## Rb₃BiCd₂O₆ in C2/m
r2SCAN meta-GGA results
electron DOS effective mass: 0.38 m₀
effective density of states in the conduction band at 300 K: 6e+18 cm⁻³
gap to the next-higher conduction band: 3.08 eV
valence-band hole effective mass: 3.6 m₀
m_dh*: 7.0 m₀
VB effective density of states at 300 K: 4.7e+20 cm⁻³

## HfVPd6 in P4/mmm
r2SCAN meta-GGA results
magnetic moment per atom: 0.20 μ_B/atom

## Ta₃Se₄ in C2/m
r2SCAN meta-GGA results
5d-projected electron count per Ta site in the occupied bands: 4.0
occupied Ta 5d band centre relative to E_F: -2.92 eV
4p-projected electron count per Se site in the occupied bands: 4.4
occupied Se 4p band centre relative to E_F: -4.54 eV

## GeTe₂ (germanium ditelluride) in I-42d
GW (G0W0 from r2SCAN) results
calculated E_g^dir: 1.72 eV
quasi-particle pole strength at the valence band top: 0.75
quasiparticle renormalization factor Z at the CBM: 0.77
calculated band gap with SOC: 0.80 eV
calculated spin-orbit-corrected direct band-gap energy: 1.45 eV
measured: GeTe2 (phase not stated): optical gap 0.7 eV (film, crystallised by annealing at 200 C, 100 nm thick, Tauc plot)